Computed values

Task: estimate the r2SCAN result for the Nb_Ti defect in Ti₂MoGe₆ (space group C222, #21) (1 out of 8).
Answer: substitutional energy 0.27 eV

Q: What does HSE06 give for the Pb_Al defect (site 2 of 2) in InAl₄Te₇ (space group Pmn2₁, #31) (1 out of 16) (remark: doubtful: it includes the strain energy of another functional's geometry)?
A: The substitutional energy is 0.16 eV.

Q: What does PET-OMat-S (machine-learned potential) give for Al substituting for Cd in Mg2CdHgSe4 (space group P3m1) (1 in 4)?
A: The substitutional energy is -0.15 eV.

Task: estimate the HSE06 result for the Ba_La defect in Rb₂AcLaSe₄ (space group P2/m, #10) (1 out of 4) (remark: doubtful: it includes the strain energy of another functional's geometry).
Answer: substitutional energy 2.77 eV

Task: estimate the LDA result for S substituting for Te (site 3 of 5) in Sb4SeTe5 (space group Cm) (1 in 15) (remark: doubtful: it includes the strain energy of another functional's geometry).
Answer: substitutional energy -0.20 eV

Task: estimate the AM05 result for the Cu_Co defect in MgLaCoAl₂ (space group P4/mmm, #123) (1 out of 8) (remark: doubtful: it includes the strain energy of another functional's geometry).
Answer: substitutional energy 1.18 eV

Q: What does r2SCAN+rVV10 give for the Sb_Mg defect in MgZn₃SSe₃ (space group Cm, #8) (1 out of 4)?
A: The substitutional energy is 4.56 eV.

Task: estimate the HSE06 result for the Co_Pt defect (site 3 of 3) in Sr₂CaPt₄Ga₃ (space group C222, #21) (1 out of 12).
Answer: substitutional energy 3.53 eV

Task: estimate the PBEsol result for Ir substituting for Ni in ilmenite NiTiO3 (space group R-3) (1 in 8).
Answer: substitutional energy 1.58 eV

Task: estimate the optB88-vdW result for the Ag_Ta defect in cubic pyrochlore calcium pyrotantalate (1 out of 8) (remark: doubtful: it includes the strain energy of another functional's geometry).
Answer: substitutional energy 12.27 eV

Task: estimate the PBEsol+D3(BJ) result for the S_Se defect (site 2 of 4) in MgCd₅Se₆ (space group R3, #146) (1 out of 12) (remark: doubtful: it includes the strain energy of another functional's geometry).
Answer: substitutional energy -0.65 eV

Task: estimate the PBEsol result for Si substituting for In in Hf3InN2 (space group P63/mmc) (1 in 6).
Answer: substitutional energy -0.32 eV

Task: estimate the PET-OMAD-S (machine-learned potential) result for Lu substituting for Sc in ScHCl (space group R-3m) (1 in 8) (remark: doubtful: it includes the strain energy of another functional's geometry).
Answer: substitutional energy 0.44 eV

Task: estimate the PBEsol result for the Fe_Ir defect in post-perovskite calcium iridate (1 out of 6).
Answer: substitutional energy -1.15 eV

Q: What does PET-MAD-S 1.6 (machine-learned potential) give for P substituting for N (site 3 of 3) in HfTa5N6 (space group P-3m1) (1 in 24)?
A: The substitutional energy is 2.22 eV.

Task: estimate the LDA result for the Bi_Se defect (site 4 of 4) in InGaSe₂ (space group P3m1, #156) (1 out of 16) (remark: doubtful: it includes the strain energy of another functional's geometry).
Answer: substitutional energy 1.94 eV

Task: estimate the vdW-DF-C09 result for the Rh_Ir defect in Ca₄IrO₆ (space group R3̄c, #167) (1 out of 4) (remark: doubtful: it includes the strain energy of another functional's geometry).
Answer: substitutional energy -0.39 eV

Task: estimate the PBEsol result for the F_O defect in Sr₅Bi₂O₂ (space group P4/mmm, #123) (1 out of 8).
Answer: substitutional energy -0.23 eV

Q: What does LDA give for the Bi_W defect in WMo₃Se₇Te (space group P3m1, #156) (1 out of 4) (remark: doubtful: it includes the strain energy of another functional's geometry)?
A: The substitutional energy is 4.87 eV.

Task: estimate the HSE06 result for the P_O defect in RaPdO₂ (space group Cmcm, #63) (1 out of 16).
Answer: substitutional energy 3.06 eV

Q: What does HSE06 give for the As_Ge defect in Sn₂GeSi₂ (space group P1̄, #2) (1 out of 6) (remark: doubtful: it includes the strain energy of another functional's geometry)?
A: The substitutional energy is 0.48 eV.

Task: estimate the r2SCAN+rVV10 result for Fe substituting for Mg in bridgmanite (MgSiO3) (space group Pnma) (1 in 8).
Answer: substitutional energy 3.98 eV

Task: estimate the HSE06 result for a substitutional Na impurity at the Sc site in scheelite-type scandium vanadate (space group I4_1/a, #88) (1/4 substitution).
Answer: substitutional energy 9.32 eV

Q: What does HSE06 give for the Pb_Al defect in Rh₂PtAl (space group I4̄m2, #119) (1 out of 8)?
A: The substitutional energy is 2.42 eV.

Task: estimate the rVV10 result for the Bi_W defect (site 3 of 3) in TaW₃S₄Se₄ (space group Pm, #6) (1 out of 6).
Answer: substitutional energy 4.61 eV

Q: What does PBEsol give for the Ta_Nb defect in Nb₂Ga₃Al₃ (space group P4̄m2, #115) (1 out of 8) (remark: doubtful)?
A: The substitutional energy is 0.51 eV.

Q: What does LDA give for the Au_Pt defect (site 1 of 3) in Sr₂HfPt₄Ge₃ (space group C222, #21) (1 out of 12) (remark: doubtful: it includes the strain energy of another functional's geometry)?
A: The substitutional energy is 0.72 eV.

Q: What does HSE06 give for Tl substituting for Al in Y4RhAl (space group F-43m) (1 in 4)?
A: The substitutional energy is -0.06 eV.

Task: estimate the PBEsol result for the Ni_Zn defect in stannite-type Cu₂ZnSiTe₄ (1 out of 4) (remark: doubtful).
Answer: substitutional energy 0.81 eV

Task: estimate the PET-OMat-S (machine-learned potential) result for the Bi_Ti defect in Ba₃ScTi₂O₉ (space group P3̄m1, #164) (1 out of 4).
Answer: substitutional energy 5.71 eV

Task: estimate the SevenNet-l3i5 (machine-learned potential) result for the Zn_Al defect in Cu₂GaAlSe₄ (space group I4̄2m, #121) (1 out of 5).
Answer: substitutional energy 0.63 eV

Task: estimate the PBEsol result for the K_Ba defect (next to 3 Ba, 12 Mg and 1 Sr) in Ba₃SrMg₈ (space group P3m1, #156) (1 out of 9).
Answer: substitutional energy 0.73 eV